crystal  system  functional  remark  base-10 logarithm of the uptake rate on Mo(110) relative to SiO₂ at 250 °C  base-10 logarithm of the uptake rate on Mo(110) relative to SiO₂ at 400 °C  base-10 logarithm of the uptake rate on Mo(110) relative to SiO₂ at 550 °C
clean Mo(110) vs. amorphous SiO₂ with 4.1 OH/nm²  initial uptake of WCl5 with no inhibitor, P_prec = 10 Pa  transition-state theory on optB88-vdW//r2SCAN+rVV10 (no better than guessing on published processes)  r2SCAN+rVV10 missed its lab check on sticking probabilities; first steps on ideal surfaces, not a film's selectivity; one patch of a glass that a learned potential made; the slab has a lower form; this approach missed its lab check on selectivity; uptake on Mo(110) may be too high  0.1  0.7  1.2